Calculations on the (010) surface of SiO2 (Cc) (8.7 Å film) with PBEsol yield a mean nearest-neighbour (NN) spacing of 1.579 Å, a film thickness (nucleus to nucleus) of 7.284 Å and a min. internuclear distance of 1.538 Å.
With PBEsol, we obtain for the (100) surface plane of HfO4Ti (I-4m2, tetragonal) (7.8 Å film) a mean nearest-neighbour (NN) spacing of 1.894 Å, a film thickness (nucleus to nucleus) of 6.551 Å and a min. internuclear distance of 1.754 Å.
Calculations on the (001) surface plane of fcc Au (16.3 Å film) with PBEsol yield a mean nearest-neighbour (NN) spacing of 2.870 Å, a film thickness (nucleus to nucleus) of 14.20 Å and a min. internuclear distance of 2.857 Å.
Calculations on a (001) film of Ni2GeSi (about 12 Å thick (on the ordered crystal's own axes), with Hf for the outermost Ge) with PBE yield a mean nearest-neighbour (NN) spacing of 2.329 Å, a vertical distance between the top and bottom atoms of 10.60 Å and a nearest-neighbor distance between a substituted site and the rest of the film of 2.452 Å.